DFT results

| Formula | System | Functional | Remark | Initial-state contribution to the O 1s binding energy shift from the average over O atoms in the defect-free film [eV] | O 1s binding energy shift without final-state effects, relative to the same atom in the absence of the defect [eV] |
|---|---|---|---|---|---|
| a-InGaZnO4 at a low density of 5.24 g/cm³ | O atom (bonded to 1 In, 1 Ga and 1 Zn; 3.03 Å from the defect) at interstitial H (charge -1; as H on metal; nearest metals Zn at 1.8 Å, In at 1.9 Å, In at 2.8 Å, Ga at 2.8 Å and In at 3.1 Å) | r²SCAN | not checked against measurements; a learned potential made the glass; usually not the lowest form at this charge; without the cell's charged background, about 0.2 eV higher per unit of positive charge; with the core hole its sign may differ | -0.07 | 0.12 |